[rev-vdW-DF2] uncoated rutile-phase SnO₂(110), ordered monolayer of the thiol C12H10S (R-SH → RS* + H*, R = biphenyl-4-yl, H* on a surface anion), 4.66 molecules per nm², 2 per cell (remark: not checked against measurements; sensitive to the slab's thickness): reaction energy per molecule (from the uncoated surface and the gas, negative if favourable) = -1.92 eV, reaction energy per area (from the uncoated surface and the gas, negative if favourable) = -8.9 eV/nm²
[r2SCAN-D4/SMD//B3LYP-D4] the aqueous oxidation of the Si-C bond of Si(OH)2F-CH3 (a cluster model of a low-k organosilicate) by H2O2, 3 further explicit waters, etchant at 1 mol/L, an alternative to the lowest path found, multistep oxidation (remark: this method missed its lab check): Gibbs energy barrier at 25 °C (largest rise from the reactants or any minimum reached first) = 104.5 kJ/mol
[HSE06] In dangling bond (backed by two P and one O) with Si in place of the In near the interface of Al2O3 on In-terminated InP(001), 0.4 Å into the InP from interface 1, the upper cation-terminated (001) face of InP against Al2O3 (remark: one site in one model; the defect moves or rebonds away from this site; this method missed its lab check): transition level above valence band of InP (+2/+1) = 0.83 eV
[RPBE on rescaled r2SCAN geometries] zirconium disilicide (ZrSi₂) in Cmcm, #63, freestanding nanowire (growth direction [001], diameter 1.32 nm), 30 atoms per repeat, as Zr10Si20, 300 K, current along the wire (remark: not checked against measurements): ballistic conductance (Fermi level shifted by -0.2 eV) = 4.77 G₀, ballistic conductance (Fermi level shifted by -0.1 eV) = 4.07 G₀, ballistic conductance (Fermi level shifted by +0.1 eV) = 5.68 G₀, ballistic conductance (Fermi level shifted by +0.2 eV) = 7.51 G₀
[HSE06-D3//r2SCAN+rVV10] EtSH adsorbed on bare amorphous Al2O3, coverage 0.90 per nm², reacted: split into C2H5S (on Al) and H (on O), 1 S-H bond opened (remark: not checked against measurements; one small patch, and a learned potential made the glass; other products may be lower): reactive adsorption energy from the gas (negative if exothermic) = -1.91 eV
[r2SCAN] WSi2 in I4/mmm, Cd migration by the interstitial mechanism: magnetic moment of Cd (in the lowest state) = 0 μB, relaxation volume (in the lowest state) = 26.7 Å³, shortest Cd-Si distance (in the lowest state) = 2.51 Å, shortest Cd-W distance (in the lowest state) = 2.70 Å
[r2SCAN on HSE06 geometries] ordered Hf₀.₅Zr₀.₅O₂ in Pc, #7, defect pair of Ga incorporated on the Hf sublattice and C incorporated on the O sublattice, polar orthorhombic phase, Hf and Zr in alternate (001) planes, charge 0, spin 1/2, on the O site with 2 Hf and 1 Zr at a mean 2.11 Å, about C1 symmetry, nucleus: O with 1 C at 1.44 Å, 1 Hf at 2.11 Å and 2 Zr at 2.24 to 2.83 Å, 1.44 Å from the atom with the most spin (remark: this charge is never the stable one; in a test radical the isotropic part was over 25% off the all-electron value): isotropic ¹⁷O hyperfine coupling a = -17.2 MHz, axial ¹⁷O hyperfine coupling b (A∥ = a + 2b) = -11.4 MHz
[harmonic transition-state theory on r2SCAN+rVV10//rev-vdW-DF2] the reaction SiH2Cl2* → SiHCl2* + H* on Co/Si-terminated CoSi(100) precovered with 3.2 Me-amd per nm², 1.56 nm² cell, Me-amd: N,N'-dimethylacetamidinate (remark: the same calculation in rev-vdW-DF2 missed its lab check on clean surfaces' barriers; the layer rearranges into a lower form than its reference; the layer has a lower arrangement that the search missed; only an estimate, as no saddle converged; the slab's lower magnetic state isn't used): log10 of the backward rate constant in s⁻¹ (300 °C, per site at unit coverages) = 7.4